First-principles data

Task: estimate the PBE+D3(BJ) result for a sheet of BiTeCl in P63mc (2 layers).
Answer: cleavage energy 0.35 J/m2

Q: What does PBE+D3(BJ) give for a 2D sheet of ordered NbW0.5Mo0.5S4 in #8 (1-layer)?
A: The cleavage energy is 0.59 J/m2.